When the reaction Al(iPr-amd)(CH3)* → Al(iPr-amd)* + CH3* on Co(0001) (iPr-amd: N,N'-diisopropylacetamidinate) is calculated with optB88-vdW//rev-vdW-DF2 (remark: the same calculation in rev-vdW-DF2 missed its lab check), the activation barrier from the adsorbed reactant is 1.65 eV.
We ran r²SCAN molecular dynamics on one impact of a neutral 15 eV Ar atom on bare amorphous Al2O3 (incident along the normal, on a line that passes 0.79 Å from O 0.6 Å below the top and 0.88 Å from Al 1.2 Å below the top, slab at 0 K) (remark: not checked against measurements; one trajectory, not a mean; a learned potential made the glass) and found that its exit angle of the reflected Ar (from the normal) is 48 degrees and its scattering angle of the reflected Ar (from its incident direction) is 132 degrees.
We ran hybrid DFT (HSE06) on O interstitial in amorphous InGaZnO$_4$ (cooling rate 3 K/ps) (at a site where it rests at charge 0 as a peroxide ion, with O bonded to In at 2.19 Å, In at 2.22 Å, Zn at 2.26 Å, and O bonded to Ga at 2.10 Å, Zn at 2.11 Å, Fermi level at the conduction band minimum, against ½O2) (remark: a learned potential made the glass; not checked against measurements, and a related check on crystals missed; a single hole may be bound too weakly; one site in one model) and found that its formation energy (charge -1) is -0.01 eV.
We ran harmonic transition-state theory on optB88-vdW//rev-vdW-DF2 on the decomposition of SiH$_4$* to SiH$_3$* + H* over silicon-terminated CoSi$_2$(111) with preadsorbed cobalt (5.4 atoms/nm²) (simulation cell of 1.12 nm² in the surface plane) (remark: the same calculation in rev-vdW-DF2 missed its lab check on clean surfaces' barriers; an adsorbed state may be short-lived; it may split as it lands; no saddle was found on the path) and found that its log10 of the forward rate constant in s⁻¹ (200 °C) is 11.8, its log10 of the forward rate constant in s⁻¹ (300 °C) is 12.2 and its log10 of the forward rate constant in s⁻¹ (400 °C) is 12.4.
We ran PW6B95-D3(BJ)//ωB97X-D3(BJ) on the product complex for the gas-phase protonolysis reaction ScH$_2$Br + H$_2$ → ScH$_3$ + HBr (spin multiplicity 1) (remark: not checked against measurements) and found that its enthalpy at 298 K relative to the separated reactants is 183.4 kJ/mol.
We ran r²SCAN+rVV10 on a single Nb adatom on Ni(100) (remark: this method missed its lab check on barriers) and found that its hopping diffusion barrier in the easiest direction is 0.878 eV and its barrier for exchange with a surface atom is 1.100 eV.
We ran harmonic transition-state theory on optB88-vdW//rev-vdW-DF2 on the reaction Mo((CH3)3CN)2Cl2* → Mo(CH3C(CH2)(CH3)N)((CH3)3CN)Cl2* + H* on Mo(110) precovered with 3.4 C2H5 per nm² (simulation cell of 1.75 nm² in the surface plane) (remark: the same calculation in rev-vdW-DF2 missed its lab check on clean surfaces' barriers; may be too fast, as any rise to the separated fragments isn't counted) and found that its log10 of the reaction probability per collision from the gas (300 °C, if the layer doesn't block it) is 0.0.
When Be$_\text{Mo}$ in 2H-molybdenum diselenide is calculated with r²SCAN+rVV10 with HSE06 band edges, the highest stable charge is 0.00 e and the lowest stable charge is -2 e.